Simulation summary

Compound, System, Theory, Remark, S–T gap E_triplet − E_singlet (without ZPVE) [eV]
gaseous Rh(C2H4)⁻, "singlet, anion of: (ethylene)rhodium", r2SCAN-D4//ωB97X-D3(BJ), -, 0.32
gaseous Ta(NtBu)Br, name: bromo(tert-butylimido)tantalum, PBE0-D3(BJ)//ωB97X-D3(BJ), a ground state's spin is unsure, 0.01
gaseous InO2⁺, "singlet, cation of: indium dioxide", PBE0-D3(BJ)//ωB97X-D3(BJ), a ground state's spin is unsure, 0.00
gaseous Y(iPr-fmd)2⁻, "singlet, anion of: bis(N,N'-diisopropylformamidinato)yttrium", r2SCAN-D4//ωB97X-D3(BJ), a ground state's spin is unsure; more diffuse functions might bind the anion more; the ion is at best metastable, -0.10
gaseous MoO2(OH)⁻, "singlet, anion of: hydroxodioxomolybdenum", ωB97M-V//ωB97X-D3(BJ), -, 0.25
gaseous NbF4⁻, "singlet, anion of: niobium tetrafluoride", r2SCAN-D4//ωB97X-D3(BJ), -, 0.21
gaseous TiF3⁻, "singlet, anion of: titanium trifluoride", PBE0-D3(BJ)//ωB97X-D3(BJ), -, -0.01
gaseous La(iPr-fmd)2⁻, "singlet, anion of: bis(N,N'-diisopropylformamidinato)lanthanum", PBE0-D3(BJ)//ωB97X-D3(BJ), -, 0.19
gaseous Pd(OH)⁻, "singlet, anion of: hydroxopalladium", r2SCAN-D4//ωB97X-D3(BJ), -, 0.50
gaseous Ir(C4H6)⁻, "singlet, anion of: (butadiene)iridium", B2GP-PLYP-D3(BJ)//ωB97X-D3(BJ), -, 0.40
gaseous LaF, name: lanthanum monofluoride, r2SCAN-D4//ωB97X-D3(BJ), -, 0.01
gaseous RuO2F2, name: difluorodioxoruthenium, B2GP-PLYP-D3(BJ)//ωB97X-D3(BJ), -, 0.64